Computed values

* FrRaBiThO6 (P42/mmc): r²SCAN volume 18 Å3/atom